DFT results

With r2SCAN on HSE06 geometries, we obtain for a substitutional yttrium impurity at the tin site in rutile SnO₂ in #136 (charge +1, spin 1, about C2v symmetry, nucleus: Sn with 6 O at 2.04 to 2.09 Å, 3.66 Å from the atom with the most spin, mean of 4 alike) a Voronoi atomic spin population ρ of -0.001 electrons.
Calculations on a substitutional vanadium impurity at the silicon site in 3C-SiC (3C polytype, charge -1, spin 1, about Td symmetry, nucleus: Si with 4 C at 1.89 Å, 5.34 Å from the atom with the most spin, mean of 12 alike) with PBEsol on HSE06 geometries (remark: not a gapped ground state in this method) yield a Voronoi atomic spin population ρ of 0.006 electrons.
Calculations on Zr on Hf's site next to Zr on Hf's site in HfO2 in Pca21 (charge -1, spin 1/2, about C1 symmetry, nucleus: Hf with 7 O at 2.06 to 2.23 Å, 3.51 Å from the atom with the most spin) with HSE (remark: the electron may be partly the host's own) yield a Voronoi atomic spin population ρ of 0.013 electrons, a N_s↑ − N_s↓ in the atom's PAW sphere of 0.001 electrons and an integrated d spin density inside the atomic PAW sphere of 0.012 electrons.
With PBEsol on HSE06 geometries, we obtain for a pair made of an oxygen vacancy and a substitutional gallium impurity at the hafnium site in ordered Hf₀.₅Zr₀.₅O₂ in #7 (polar orthorhombic phase, Hf and Zr in alternate (001) planes, charge -2, spin 1/2, on the O site with 2 Hf and 1 Zr at a mean 2.11 Å, about C1 symmetry, nucleus: Hf with 6 O at 2.03 to 2.33 Å, 3.3 Å from the atom with the most spin) a Voronoi atomic spin population ρ of 0.102 electrons.
With r2SCAN on HSE06 geometries, we obtain for Ni on Si's site in zinc-blende SiGe in F-43m (an ordered alloy, charge +1, spin 1/2, about C3v symmetry, nucleus: Si with 4 Ge at 2.40 Å, 7.86 Å from the atom with the most spin, mean of 3 alike) (remark: sensitive to the k-mesh) a Voronoi atomic spin population ρ of 0.008 electrons.
Calculations on a pair made of hydrogen at an interstitial site and a substitutional zirconium impurity at the lanthanum site in A-La₂O₃ (charge +1, spin 1/2, about C1 symmetry, nucleus: La with 7 O at 2.33 to 2.87 Å and 1 H at 2.69 Å, 2.69 Å from the atom with the most spin) with PBEsol on HSE06 geometries (remark: this charge is never the stable one) yield a Voronoi atomic spin population ρ of 0.041 electrons.
With HSE, we obtain for a pair made of a substitutional silicon impurity at the yttrium site and a substitutional calcium impurity at the yttrium site in bixbyite Y₂O₃ (charge -1, spin 1/2, on the Y site with 6 O at a mean 2.28 Å and the Y site with 6 O at a mean 2.28 Å, about C1 symmetry, nucleus: Si with 4 O at 1.66 to 1.70 Å, part of the defect, 3.75 Å from the atom with the most spin) (remark: this charge is never the stable one) a Voronoi atomic spin population ρ of 0.005 electrons, a N_s↑ − N_s↓ in the atom's PAW sphere of 0.002 electrons and a PAW-sphere p spin population of the atom of 0.002 electrons.
Calculations on a pair made of a substitutional calcium impurity at the aluminum site and a substitutional carbon impurity at the oxygen site in α-Al₂O₃ in #167 (charge -1, spin 1, about C1 symmetry, nucleus: C with 3 Al at 1.91 to 2.08 Å and 1 Ca at 2.34 Å, part of the defect and with the most spin) with r2SCAN on HSE06 geometries yield a Voronoi atomic spin population ρ of 1.496 electrons.